Computed values

Within r2SCAN-D4/SMD//B3LYP-D4, cleavage of the lateral-edge Si-O bond of SiF-O at a corner of the Si₆O₉ prism cluster for SiO₂, other corners H-terminated, by H₃PO₄ in aqueous solution (3 further explicit waters, etchant at 1 mol/L, associative path) (remark: this method missed its lab check; the change with temperature is unreliable; the vibrations don't confirm a saddle) is found to have a common logarithm of the transition-state theory (TST) rate per bond per second in 1 molar etchant at 80 °C of 2.1 and a common logarithm of the transition-state theory (TST) rate per bond per second in 1 molar etchant at 160 °C of 2.0.
wet-chemical Ge-Si bond oxidation in SiGe (GeH(SiH₃)(OH)-SiH₃ cluster) by aqueous H₂O₂ containing HCl (3 further explicit waters, etchant at 1 mol/L, its parts already together, multistep oxidation) was studied in ωB97M-V/C-PCM//B3LYP-D4 (remark: this method missed its lab check; the change with temperature is unreliable; ωB97M-V's barriers for Ge and SiGe are far above those from measured etch rates), where its per-bond log10 TST rate (rate in s⁻¹) for 1 M preassociated etchant at T = 80 °C equals -1.7.
Within r2SCAN-D4/SMD//B3LYP-D4, the aqueous HF + HCl etch step that breaks the Si-O bond of the SiO₂ model cluster Si(OSiH₃)(OH)F-OSiH₃ (3 further explicit waters, etchant at 1 mol/L, its parts already together, associative path) (remark: this method missed its lab check; the change with temperature is unreliable) is found to have a per-bond log10 TST rate (rate in s⁻¹) for 1 M preassociated etchant at T = 80 °C of 4.1.
the aqueous oxidation of the Si-Si bond of Si(OH)F-Si on an edge of a ten-atom cage cut from silicon and capped with H, as on a (100) face (a cluster model of silicon) by H2O2 with HCl (3 further explicit waters, etchant at 1 mol/L, its parts already together, multistep oxidation) was studied in r2SCAN-D4/SMD//B3LYP-D4 (remark: this method missed its lab check; the change with temperature is unreliable), where its per-bond log10 TST rate (rate in s⁻¹) for 1 M preassociated etchant at T = 80 °C equals 4.1.
the oxidation of Si(SiH₃)₃-SiH₃ (a cluster analogue of silicon) at its Si-Si linkage by H₂O₂ plus HCl in aqueous media (3 further explicit waters, etchant at 1 mol/L, its parts already together, one-step oxidation) was studied in PBE0-D3(BJ)/SMD//B3LYP-D4 (remark: this method missed its lab check; the change with temperature is unreliable), where its per-bond log10 TST rate (rate in s⁻¹) for 1 M preassociated etchant at T = 80 °C equals -6.5.
Si-O bond breaking by H2O, with assistance from NH₃, in the water-solvated Si(OSiH₃)₃-OSiH₃ cluster model of SiO₂ (3 further explicit waters, etchant at 1 mol/L, associative path) was studied in PBE0-D3(BJ)/SMD//B3LYP-D4 (remark: this method missed its lab check; the change with temperature is unreliable), where its common logarithm of the transition-state theory (TST) rate per bond per second in 1 molar etchant at 80 °C equals 0.4.
Within ωB97M-V/C-PCM//B3LYP-D4, the aqueous cleavage of the Ge-O bond of Ge(OH)3-OSiH3 (a cluster model of SiGe's oxide) by HF (6 further explicit waters, etchant at 1 mol/L, associative path) (remark: this method missed its lab check; the change with temperature is unreliable) is found to have a common logarithm of the transition-state theory (TST) rate per bond per second in 1 molar etchant at 80 °C of 5.0.
Within LC-ωPBE-D3(BJ)/SMD//B3LYP-D4, Ti-O bond breaking by HCl(aq) in TiO₂ modeled as a Ti(OH)F₂-OTi(OH)₃ cluster (3 further explicit waters, etchant at 1 mol/L, its parts already together, a path on which the metal first binds the new group) (remark: this method missed its lab check; the change with temperature is unreliable; the vibrations don't confirm a saddle; the metal has fewer neighbors than in many solids, so may react far more easily than its film; the metal may hold too few waters; ωB97M-V's barriers on metals are below measured ones; forms with a further bridge, which can be much lower, were left out) is found to have a per-bond log10 TST rate (rate in s⁻¹) for 1 M preassociated etchant at T = 80 °C of 6.1.
Within r2SCAN-D4/SMD//B3LYP-D4, the cleavage of the Si–N bond in the cluster model Si(OSiH₃)₂(NH₂)–NHSiH₃ of silicon oxynitride by HF with H₃PO₄ in water (3 further explicit waters, etchant at 1 mol/L, its parts already together, associative path) (remark: this method missed its lab check; the change with temperature is unreliable; probably overstates the barrier, as another protonated group would leave first; ωB97M-V's Si-N barriers are far below those from measured etch rates) is found to have a per-bond log10 TST rate (rate in s⁻¹) for 1 M preassociated etchant at T = 80 °C of 2.6 and a per-bond log10 TST rate (rate in s⁻¹) for 1 M preassociated etchant at T = 160 °C of 4.7.
Within ωB97M-V/C-PCM//B3LYP-D4, the Si(OSiH₃)(SiH₃)₂-SiH₃ + OH⁻ reaction in water (Si-Si cleavage, cluster model of Si under native SiO_x) (3 further explicit waters, etchant at 1 mol/L, associative path) (remark: this method missed its lab check; the change with temperature is unreliable) is found to have a common logarithm of the transition-state theory (TST) rate per bond per second in 1 molar etchant at 80 °C of 6.7.
the reaction of aqueous OH⁻ and N(CH₃)₄⁺ with Si(SiH₃)F₂-H that breaks its Si-H bond (a cluster representing silicon) (3 further explicit waters, etchant at 1 mol/L, its parts already together, associative path) was studied in ωB97M-V/C-PCM//B3LYP-D4 (remark: this method missed its lab check; the change with temperature is unreliable; another path, with a much lower barrier, may be taken instead), where its per-bond log10 TST rate (rate in s⁻¹) for 1 M preassociated etchant at T = 80 °C equals 2.9.
Within PBE0-D3(BJ)/SMD//B3LYP-D4, the aqueous-phase oxidation of Si(OH)₃-Ge(GeH₃)₃ (a cluster representing SiGe) at the Si-Ge bond by the HO₂⁻ ion (3 further explicit waters, etchant at 1 mol/L, multistep oxidation) (remark: this method missed its lab check; the change with temperature is unreliable; a structure keeps a stray imaginary mode; ωB97M-V's barriers for Ge and SiGe are far above those from measured etch rates) is found to have a common logarithm of the transition-state theory (TST) rate per bond per second in 1 molar etchant at 80 °C of 6.8.
the aqueous cleavage of the Al-N bond of AlCl2(H2O)-NH2 (a cluster model of AlN) by HBr (3 further explicit waters, etchant at 1 mol/L, its parts already together, a path on which the metal first binds the new group) was studied in r2SCAN-D4/SMD//B3LYP-D4 (remark: this method missed its lab check; the change with temperature is unreliable; the metal has fewer neighbors than in many solids, so may react far more easily than its film; the metal may hold too few waters; ωB97M-V's barriers on metals are below measured ones), where its per-bond log10 TST rate (rate in s⁻¹) for 1 M preassociated etchant at T = 80 °C equals -1.5.
water attack that cleaves the Ti–N bond of the oxidized titanium nitride surface model TiF₃-NHTi(OH)₃ in an aqueous medium (3 further explicit waters, in pure water, hydrolysis) was studied in PBE0-D3(BJ)/SMD//B3LYP-D4 (remark: this method missed its lab check; the change with temperature is unreliable; the metal has fewer neighbors than in many solids, so may react far more easily than its film; the metal may hold too few waters; ωB97M-V's barriers on metals are below measured ones; forms with a further bridge, which can be much lower, were left out), where its log10 of the Eyring rate constant per bond (s⁻¹) in pure water at 80 °C equals 7.9 and its log10 of the Eyring rate constant per bond (s⁻¹) in pure water at 160 °C equals 9.0.
Within ωB97M-V/C-PCM//B3LYP-D4, Si-C oxidation in Si(OH)F₂-CH₃ (carbon-doped oxide low-k cluster model) by H₂O₂ with F⁻, aqueous (3 further explicit waters, etchant at 1 mol/L, its parts already together, multistep oxidation) (remark: this method missed its lab check; the change with temperature is unreliable; probably too high, as this functional overestimates saddles with a long O-O bond) is found to have a per-bond log10 TST rate (rate in s⁻¹) for 1 M preassociated etchant at T = 80 °C of -7.7.
Within r2SCAN-D4/SMD//B3LYP-D4, the cleavage, in aqueous solution, of the Si-O bond of the cluster Si(CH₃)₂(OH)-OSi(OH)₃ modelling a low-k organosilicate, by HO₂⁻ with an unbroken O-O bond (3 further explicit waters, etchant at 1 mol/L, associative path) (remark: this method missed its lab check; the change with temperature is unreliable) is found to have a common logarithm of the transition-state theory (TST) rate per bond per second in 1 molar etchant at 80 °C of 2.6.